{"formula": "beta-Si3N4 (0001) surface, 6.0 NH2/nm² + 6.0 NH/nm²", "case": "reaction N-H* + Ir(acac)3 → N-Ir(acac)2* + Hacac (first ligand exchange), surface supercell of 1.50 nm²", "xc": "HSE06-D3(BJ)//r2SCAN+rVV10 with a ωB97M-V cluster correction", "remark": "not checked against measurements", "product desorption energy [eV]": 0.94}
{"formula": "clean AlN(10-10)", "case": "etch step *NH2 + *NH → *N + NH3(g) (NH3 forming from NH2 and a neighbouring NH; once the site has reacted with 3 HF), cell area 0.93 nm²", "xc": "RPBE//r2SCAN+rVV10", "remark": "not checked against measurements; a better way to the gas may need less", "E_des of the gaseous product [eV]": 1.15}
{"formula": "chlorinated α-Al2O3(0001), with 5.1 terminal Cl and 5.1 bridging OH per nm²", "case": "etch step *AlCl + *OH + HCl(g) → *AlCl-Cl + H2O(g) (HCl turning OH into H2O), cell area 1.37 nm²", "xc": "RPBE//r2SCAN+rVV10", "remark": "not checked against measurements; includes a rearrangement after desorption; the product is barely a minimum", "E_des of the gaseous product [eV]": -0.60}
{"formula": "amorphous SiO2 with 4.1 OH per nm²", "case": "etch step (*O)3Si(OH) + SF4(g) → (*O)3SiF + SF3(OH)(g) (SF4 replacing OH), at a site where one Si atom starts bonded to O at 1.59, O at 1.61, O at 1.64, O at 1.65 Å, 1.45 nm² cell", "xc": "r2SCAN+rVV10", "remark": "not checked against measurements; a better way to the gas may need less; one patch of a glass that a learned potential made; one site of one small amorphous model; the surface is metastable, as it has a lower form", "E_des of the gaseous product [eV]": 0.28}
{"formula": "aminated monoclinic HfO2(001) with bridging NH2 and OH densities of 3.8 and 3.8 nm⁻²", "case": "etch step *Hf + *NH2 + HBr(g) → *Hf-Br + NH3(g) (HBr turning NH2 into NH3), cell area 1.06 nm²", "xc": "RPBE//r2SCAN+rVV10", "remark": "not checked against measurements; a better way to the gas may need less; the surface is metastable, as it has a lower form", "E_des of the gaseous product [eV]": 0.26}
{"formula": "otherwise clean Si(001)-2×1 in which one As atom replaces the first atom's dimer partner", "case": "reaction H* + H* → H2(g) (recombinative desorption) at neighbouring atoms of two dimers in one row (Si-H and Si-H), surface supercell of 2.36 nm²", "xc": "RPBE//r2SCAN+rVV10", "remark": "not checked against measurements; a bare dimer is flat rather than buckled in some state; includes a rearrangement after desorption", "product desorption energy [eV]": -0.23}
{"formula": "otherwise H-terminated GaN(0001) with one Sc atom substituted at the nearest equivalent top-layer site not bonded to the reaction site", "case": "reaction NH3(g) + CH3* → NH2* + CH4(g) (exchange with a surface group; the molecule's H atom bonds to the surface group's C atom, and the rest of the molecule stays on the surface) at a surface Ga atom, 0.75 ML H coverage, H on an adjacent Ga, 1.05 nm² surface cell", "xc": "RPBE//r2SCAN+rVV10", "remark": "not checked against measurements; includes a rearrangement after desorption; the surface rearranged as it relaxed", "product desorption energy [eV]": -0.67}
{"formula": "(111) face of silicon with all top-layer atoms singly terminated by CH3", "case": "etch step (*Si)3Si(CH3) + HF(g) + HF(g) → (*Si)2SiF(CH3) + *SiH + HF(g) (HF breaking the Si-Si back bond, with a second HF as the proton's relay), in-plane cell area of 1.15 nm²", "xc": "rev-vdW-DF2//r2SCAN+rVV10", "remark": "not checked against measurements; a better way to the gas may need less", "desorption energy of the gas-phase product [eV]": 0.29}
{"formula": "bare rutile TiO2(110)", "case": "etch step *Ti + *OH + HBr(g) → *Ti-Br + H2O(g) (HBr turning OH into H2O; once the site has reacted with 1 HBr), 1.15 nm² cell", "xc": "RPBE//r2SCAN+rVV10", "remark": "not checked against measurements; a better way to the gas may need less; sensitive to the slab's thickness", "E_des of the gaseous product [eV]": 0.84}
{"formula": "otherwise clean germanium (001)-(2×1) surface", "case": "reaction H* + H* → H2(g) (recombinative desorption) at neighbouring atoms of two dimers in one row (Ge-H and Si-H), surface supercell of 2.56 nm²", "xc": "rev-vdW-DF2//r2SCAN+rVV10", "remark": "not checked against measurements; includes a rearrangement after desorption", "product desorption energy [eV]": -0.09}
{"formula": "Nb(110) with 0.8 F per nm² on its terrace", "case": "etch step *NbF4 + *F → NbF5(g) (the Nb is an adatom, and takes F from the terrace), 1.23 nm² cell", "xc": "RPBE//r2SCAN+rVV10", "remark": "not checked against measurements; its electronic state is in doubt; other bonds change too", "energy to desorb the gaseous product from its lowest-energy adsorbed form found [eV]": 1.16}
{"formula": "(10-14) surface of MgCl2", "case": "ligand transfer Cl* + Hacac → acac* + HCl, which hands acac to a top Mg atom (originally bonded to 5 Cl), cell area 1.56 nm²", "xc": "RPBE//r2SCAN+rVV10", "remark": "not checked against measurements; includes a rearrangement after desorption", "E_des of the gaseous product [eV]": -0.32}